Computed values

compound & space group & case & method & remark & surface formation energy [J/m^2] \\
\hline
tetragonal Hf$_2$In$_5$ & P4/mbm & (100) facet, 15.3 Å film & hybrid DFT (HSE06) & doubtful: it includes the strain energy of another functional's geometry & 1.27 \\
monoclinic Pb$_2$HgS$_2$I$_2$ & C2/m & (010) facet, 11.1 Å film & r²SCAN+SOC & doubtful: it includes the strain energy of another functional's geometry & 0.22 \\
monoclinic Zr$_6$C$_5$O & C2/m & (010) facet, 9.9 Å film & MACE-MPA-0 (machine-learned potential) & - & 3.38 \\
tetragonal rubidium calcium chloride (RbCaCl$_3$) & P4/mbm & (101) facet, 6.5 Å film & DFT (LDA) & doubtful: it includes the strain energy of another functional's geometry & 0.35 \\
tetragonal Ga$_5$PAs$_2$Sb$_2$ & I$\bar{4}$m2 & (100) facet, 4.1 Å film & r²SCAN+SOC & doubtful: it includes the strain energy of another functional's geometry & 0.51 \\
monoclinic CsGaSe$_2$ & C2/c & (001) facet, 11.3 Å film & PET-MAD-S 1.6 (machine-learned potential) & - & 0.37 \\
tetragonal WRh$_3$ & I4/mmm & (100) facet, 5.7 Å film & hybrid DFT (HSE06) & doubtful: it includes the strain energy of another functional's geometry & 3.09 \\
orthorhombic V$_2$AuS$_4$ & Imm2 & (110) facet, 15.3 Å film & PET-OMAD-S (machine-learned potential) & - & 1.13 \\
monoclinic Na$_2$ThAg$_2$Se$_4$ & C2/m & (001) facet, 20.8 Å film & SevenNet-0 (machine-learned potential) & - & 0.15 \\
monoclinic HfTe$_2$Cl$_2$ & C2/m & (001) facet, 12.9 Å film & hybrid DFT (HSE06) & doubtful: it includes the strain energy of another functional's geometry & -0.11 \\
monoclinic K$_2$BaCd$_2$Te$_4$ & C2/m & (010) facet, 9.2 Å film & DFT (r2SCAN) & doubtful: it includes the strain energy of another functional's geometry & 0.42 \\
Hg2ZnSTe2 & I-4m2 & (100) surface, 6.5 Å film & r²SCAN+D3(BJ)-ATM & - & 0.33 \\
orthorhombic Pb$_4$CdS$_5$ & Immm & (001) facet, 10.3 Å film & MACE-MPA-0 (machine-learned potential) & - & 0.45 \\
CaFeNiSi2 & I-4m2 & (100) surface, 7.7 Å film & DFT-PBEsol & - & 1.87 \\
NbMo8 & I4/mmm & (110) surface, 13.3 Å film & DFT-PBEsol & - & 3.14 \\
tetragonal Na$_2$CdSiSe$_4$ & I$\bar{4}$ & (100) facet, 13.4 Å film & DFT-PBEsol & - & 0.23 \\